We ran HSE06 on the (10-10) face of LaRh2 (P6_3/mmc) (9.3 Å thick film) and found that its work function Φ is 2.6 eV.
When the (1 0 0) face of Mg2YAu2 (I4/mmm) (4.0 Å thick film) is calculated with HSE06, the work function Φ is 3.7 eV.